Crystal	Space group	Method	Remark	Result
BiLi4K2As	Pmm2	MS2	-	directional harmonic mean hole mass ⟨1/mh*⟩⁻¹ 0.284 mₑ
Pt2HfS2Se4	Cm	BEEF-vdW	doubtful: it relaxed to a cell whose proportions differ from the given one's by over 8%	directional harmonic mean hole mass ⟨1/mh*⟩⁻¹ 0.893 mₑ
YLi3P2	P-3m1	DFT-r2SCAN	-	directional harmonic mean hole mass ⟨1/mh*⟩⁻¹ 0.338 mₑ
HgMgSi2P4	I-4	DFT-r2SCAN	doubtful	directional harmonic mean hole mass ⟨1/mh*⟩⁻¹ 0.392 mₑ
LuK3Br6	R3	DFT-PBEsol	doubtful	directional harmonic mean hole mass ⟨1/mh*⟩⁻¹ 1.278 mₑ
Li3AsSe3S	Cm	DFT-r2SCAN	-	directional harmonic mean hole mass ⟨1/mh*⟩⁻¹ 1.117 mₑ
KTl3Br4	Pm-3m	DFT (LDA)	-	directional harmonic mean hole mass ⟨1/mh*⟩⁻¹ 0.293 mₑ; enthalpy of mixing ΔH_mix from the Fm-3m end members KBr and TlBr -5.353 meV atom⁻¹
IrCaCsH6	F-43m	rev-vdW-DF2	doubtful	directional harmonic mean hole mass ⟨1/mh*⟩⁻¹ 7.122 mₑ
Zn3HgMg2Te6	P3m1	DFT-r2SCAN	-	directional harmonic mean hole mass ⟨1/mh*⟩⁻¹ 0.284 mₑ
SrSn5Te6	C2/m	DFT-PBEsol	-	directional harmonic mean hole mass ⟨1/mh*⟩⁻¹ 0.094 mₑ; G_VRH 25.29 GPa; E_VRH 63.76 GPa; Voigt-Reuss-Hill Poisson ratio ν_VRH 0.261; longitudinal wave velocity of the polycrystalline aggregate 3.542 km/s
BeNaAs	P-6m2	mTASK	-	directional harmonic mean hole mass ⟨1/mh*⟩⁻¹ 0.358 mₑ
Ti2HfSiC4	P3m1	DFT-r2SCAN	-	directional harmonic mean hole mass ⟨1/mh*⟩⁻¹ 1.177 mₑ
Ca2RbO6I	R-3	DFT-r2SCAN	doubtful	directional harmonic mean hole mass ⟨1/mh*⟩⁻¹ 4.505 mₑ
ScAg3As2O8	C2/m	TASK	doubtful	directional harmonic mean hole mass ⟨1/mh*⟩⁻¹ 4.369 mₑ
BNT (NaBiTi2O6)	Pmm2	DFT-PBEsol	doubtful: it relaxed to a cell whose proportions differ from the given one's by over 8%	directional harmonic mean hole mass ⟨1/mh*⟩⁻¹ 1.634 mₑ; G_VRH 44.10 GPa; E_VRH 112.9 GPa; Voigt-Reuss-Hill Poisson ratio ν_VRH 0.280; longitudinal wave velocity of the polycrystalline aggregate 4.987 km/s
Zn2HgSe3	Imm2	DFT-r2SCAN	-	directional harmonic mean hole mass ⟨1/mh*⟩⁻¹ 0.196 mₑ
Sr2BN2H	R-3m	DFT-r2SCAN	doubtful	directional harmonic mean hole mass ⟨1/mh*⟩⁻¹ 4.626 mₑ
GaPtV	F-43m	DFT-PBEsol	doubtful: the gap is so narrow that the bands may be inverted	directional harmonic mean hole mass ⟨1/mh*⟩⁻¹ 0.341 mₑ
Zn3S2Te	P3m1	r²SCAN-L	-	directional harmonic mean hole mass ⟨1/mh*⟩⁻¹ 0.301 mₑ
SnAl2O5	Cmcm	HLE17	doubtful	directional harmonic mean hole mass ⟨1/mh*⟩⁻¹ 2.882 mₑ
RbGaAsH	P3m1	DFT-PBEsol	doubtful	directional harmonic mean hole mass ⟨1/mh*⟩⁻¹ 0.142 mₑ
SnBaS3	C2/m	rev-vdW-DF2	-	directional harmonic mean hole mass ⟨1/mh*⟩⁻¹ 0.610 mₑ
AlMg2CuS4	I-4	r²SCAN+D4	doubtful	directional harmonic mean hole mass ⟨1/mh*⟩⁻¹ 1.823 mₑ
zirconium orthogermanate (ZrGeO4)	Cmmm	LDA (VWN)	-	directional harmonic mean hole mass ⟨1/mh*⟩⁻¹ 1.672 mₑ